First-principles data

Task: estimate the r²SCAN+rVV10 result for Ni3 O2 Se4 (R3) (remark: doubtful: the cell and its end members may not have kept one structure).
Answer: mixing energy relative to NiO$_2$ and NiSe$_2$ in the P$\bar{3}$m1 structure 256.8 meV atom⁻¹

Q: What does HSE give for Ni3 O1 Se5 (R3) (remark: doubtful: it includes the strain energy of another functional's geometry)?
A: The mixing energy relative to NiO$_2$ and NiSe$_2$ in the P$\bar{3}$m1 structure is 86.23 meV atom⁻¹.